Ti2RhPdGa2 in P-6m2
functional: PET-OMAD-S (machine-learned potential)
lowest q = 0 optical phonon frequency ν_opt (minus sign if imaginary): 34.66 cm⁻¹

AgInS2 in R3m
functional: DFT (r2SCAN)
lowest q = 0 optical phonon frequency ν_opt (minus sign if imaginary): 32.64 cm⁻¹

Sn5SSe3Te in R3m, +1.5% uniaxial strain along [0001], other dimensions held
functional: LAK
remark: doubtful: a control may not isolate what it is meant to, or may not be quite as described
computed E_gap: 0.33 eV

YRh2GaBC in Fmm2
functional: DFT (r2SCAN)
D(E) averaged from about 0.4 eV below to about 0.4 eV above EF: 0.371 states/eV per atom
maximum zone-centre vibrational frequency of the computational cell: 1071 cm⁻¹

tetradymite Bi2Te2S
functional: HSE06+D3(BJ)
remark: without LO-TO splitting
top zone-centre optical mode: 208 cm⁻¹

TaPt in Pmma
functional: DFT (LDA)
remark: without LO-TO splitting
top zone-centre optical mode: 183 cm⁻¹

Sr3OSe2 in P-3m1
functional: TM
E_form: -2.24 eV/atom

V2W2CN in I-4m2
functional: SevenNet-l3i5 (machine-learned potential)
E_form: -0.34 eV/atom

CaOCl in C2/m
functional: DFT (r2SCAN)
remark: doubtful: two programs disagree under PBEsol
mh* (harmonic average over directions): 7.643 mₑ

Cd3AsBr2Cl in Pm
functional: TASK
mh* (harmonic average over directions): 0.354 mₑ

LaSbO4 in C2/c
functional: PET-OMat-S+D3(BJ) (machine-learned potential)
remark: doubtful
lowest q = 0 optical phonon frequency ν_opt (minus sign if imaginary): 79.39 cm⁻¹

Na5F4Br in I4/m
functional: DFT-PBEsol
computed E_gap: 4.95 eV

Cu3Si in P63/mmc
functional: hybrid DFT (HSE06)
V/N: 12.0 Å³/atom

SrCaBiSbO6 in R3
functional: DFT (r2SCAN)
static dielectric constant ε0: 27.6

TaNbMo6 in Amm2
functional: DFT (r2SCAN)
D(E) averaged from about 0.2 eV below to about 0.2 eV above EF: 0.482 states/eV per atom

Na2TlPSe4 in I-42m
functional: DFT (LDA)
remark: doubtful: the cell is unstable against strain in DFT
elastic stiffness c11: 50.50 GPa
elastic stiffness c12: 22.06 GPa
elastic stiffness c13: 16.48 GPa
elastic stiffness c33: 32.47 GPa
elastic stiffness c44: -3.40 GPa